DFT results

formula & system & method & remark & result \\
\hline
(101)-oriented α-cristobalite SiO2 with a single-silanol surface concentration of 4.9 × 10¹⁴ cm⁻² & C atom (in C4H11OSi; bonded to 3 H and C) of the adsorbed product of the step O-H* + SiMe3(OEt) → O-SiMe2(OEt)* + CH4, coverage 0.61 × 10¹⁴ cm⁻² & r2SCAN on r2SCAN+rVV10 geometries & the product may have lower forms & Bader effective charge of carbon in the ground state 0.10 e; Q_Bader of C (final state, incl. core-hole charge) -1.08 e; screening electrons gained by the adsorbate with the core hole (Bader count, which overstates charge transfer) 0.06 \\
bare (110) face of RuAl & C atom (bonded to 3 H and N; one of 8 alike) of intact adsorbed Zr(NMe2)4, coverage 1.00 × 10¹⁴ cm⁻² & r2SCAN on r2SCAN+rVV10 geometries & - & Bader effective charge of carbon in the ground state 0.29 e; Q_Bader of C (final state, incl. core-hole charge) -0.81 e; screening electrons gained by the adsorbate with the core hole (Bader count, which overstates charge transfer) 0.56; spread of the C 1s initial-state shifts across like atoms (highest minus lowest) 0.80 eV \\
bare CoSi2(111), ending in a Si-Co-Si trilayer & C atom (bonded to 3 H and N; one of 6 alike) of intact adsorbed SiH(NMe2)3, coverage 0.91 per nm² & r2SCAN on r2SCAN+rVV10 geometries & at best metastable, as a reacted form is lower; the hole is probably overscreened in this small cell & Q_Bader of C (final state, incl. core-hole charge) -0.86 e; screening electrons gained by the adsorbate with the core hole (Bader count, which overstates charge transfer) 0.42 \\
β-Si3N4(0001) (6.0 NH2/nm², 6.0 NH/nm²) & C atom (in C9H24HfN3; bonded to 2 H, N and C; one of 3 alike) of the adsorbed product of the step N-H* + Hf(NEtMe)4 → N-Hf(NEtMe)3* + HNEtMe, coverage 0.67 × 10¹⁴ cm⁻² & r2SCAN on r2SCAN+rVV10 geometries & the product may have lower forms & Bader effective charge of carbon in the ground state 0.41 e; Q_Bader of C (final state, incl. core-hole charge) -0.74 e; screening electrons gained by the adsorbate with the core hole (Bader count, which overstates charge transfer) 0.12; spread of the C 1s initial-state shifts across like atoms (highest minus lowest) 0.28 eV \\
clean (111) surface of copper & C atom (bonded to O and Co, and to Cu of the surface; one of 2 alike) of intact adsorbed CoCp(CO)2, coverage 1.14 × 10¹⁴ cm⁻² & r2SCAN on r2SCAN+rVV10 geometries & - & Bader effective charge of carbon in the ground state 0.83 e; Q_Bader of C (final state, incl. core-hole charge) 0.15 e; screening electrons gained by the adsorbate with the core hole (Bader count, which overstates charge transfer) 1.05 \\
bare, unpassivated (-111) surface of the monoclinic polymorph of HfO2 & C atom (bonded to 2 H, N and C; one of 3 alike) of intact adsorbed Hf(NEtMe)4, coverage 0.76 × 10¹⁴ cm⁻² & r2SCAN on r2SCAN+rVV10 geometries & - & Bader effective charge of carbon in the ground state 0.42 e; Q_Bader of C (final state, incl. core-hole charge) -0.74 e; screening electrons gained by the adsorbate with the core hole (Bader count, which overstates charge transfer) 0.16; spread of the C 1s initial-state shifts across like atoms (highest minus lowest) 0.17 eV \\
clean (0001) surface of ruthenium & C atom (bonded to 3 H and N; C-N 1.45 Å; one of 4 alike) of intact adsorbed Sn(NMe2)4, coverage 0.99 × 10¹⁴ cm⁻² & r2SCAN on r2SCAN+rVV10 geometries & partly dissociated, with a bond stretched by over 18%; at best metastable, as a reacted form is lower & Bader effective charge of carbon in the ground state 0.32 e; Q_Bader of C (final state, incl. core-hole charge) -0.78 e; screening electrons gained by the adsorbate with the core hole (Bader count, which overstates charge transfer) 0.60; spread of the C 1s initial-state shifts across like atoms (highest minus lowest) 0.21 eV \\
clean Si(100)-p(2×2) with buckled dimers & C atom (in CH3In; bonded to 3 H and In) of reacted InMe3 (split into CH3In (on Si) and 2 × CH3 (on Si)), coverage 0.85 × 10¹⁴ cm⁻² & r2SCAN on r2SCAN+rVV10 geometries & other products may be lower & Bader effective charge of carbon in the ground state -0.40 e; Q_Bader of C (final state, incl. core-hole charge) -1.20 e; screening electrons gained by the adsorbate with the core hole (Bader count, which overstates charge transfer) 0.48 \\
clean (110) surface of molybdenum & C atom (bonded to O and Ru, and to 3 Mo of the surface; one of 3 alike) of intact adsorbed tricarbonyl(1,3-cyclohexadiene)ruthenium, coverage 0.89 × 10¹⁴ cm⁻² & r2SCAN on r2SCAN+rVV10 geometries & - & Bader effective charge of carbon in the ground state -0.07 e; Q_Bader of C (final state, incl. core-hole charge) -0.64 e; screening electrons gained by the adsorbate with the core hole (Bader count, which overstates charge transfer) 1.03; spread of the C 1s initial-state shifts across like atoms (highest minus lowest) 0.11 eV \\
TiN(111), with a full layer of O in the places of the next N, and H on one O in three & C atom (in C5H9N2, which has no bond to the surface; bonded to H and 2 N) of reacted 1,3-dimethylimidazol-2-ylidene (turned into C5H9N2 (with H from the slab, with no bond to the surface)), coverage 1.08 per nm² & r2SCAN on r2SCAN+rVV10 geometries & an idealized termination; other products may be lower & Bader effective charge of carbon in the ground state 1.09 e \\
clean (110) surface of tungsten & C atom (bonded to 3 H and N; one of 3 alike) of intact adsorbed NMe3, coverage 0.88 × 10¹⁴ cm⁻² & r2SCAN on r2SCAN+rVV10 geometries & - & Bader effective charge of carbon in the ground state 0.29 e; Q_Bader of C (final state, incl. core-hole charge) -0.81 e; screening electrons gained by the adsorbate with the core hole (Bader count, which overstates charge transfer) 0.37 \\
bare w-ZnO(10-10) & C atom (in C9H24HfN3; bonded to 3 H and C; one of 3 alike) of the adsorbed product of the step Hf(NEtMe)4 → Hf(NEtMe)3* + NEtMe*, coverage 0.75 × 10¹⁴ cm⁻² & r2SCAN on r2SCAN+rVV10 geometries & the product may have lower forms & Bader effective charge of carbon in the ground state 0.03 e; Q_Bader of C (final state, incl. core-hole charge) -1.10 e; screening electrons gained by the adsorbate with the core hole (Bader count, which overstates charge transfer) 0.19; spread of the C 1s initial-state shifts across like atoms (highest minus lowest) 0.24 eV \\